r2SCAN gives Co2Ni2Ir intermetallic (C2/m, No. 12) an ε_2 at 3 eV excluding the intraband (Drude) term of 18 and an ε_2 at 5 eV excluding the intraband (Drude) term of 5.6.

r2SCAN predicts that Pd3AuZn8 intermetallic (C2/m, No. 12) has a plasma frequency of 7.01 eV, a root-mean-square Fermi velocity of 9.59 ×10⁵ m/s, a ρ_0λ product of 11.0 ×10⁻¹⁶ Ω m², a plasma frequency along the direction where it is lowest of 5.57 eV, a Drude plasma energy (maximum over directions) of 7.74 eV and a ρ × λ (best axis) of 9.71 ×10⁻¹⁶ Ω m².

r2SCAN gives MgAu5Zn2 intermetallic (Fmm2, No. 42) a spectral reflectance R(λ) at 450 nm of 60 %, a spectral reflectance R(λ) at 550 nm of 72 %, a spectral reflectance R(λ) at 633 nm of 83 % and a spectral reflectance R(λ) at 650 nm of 84 %.

r2SCAN+rVV10 predicts that Rb3HIBr (C2/m) has an average electron effective mass of 0.67 m₀.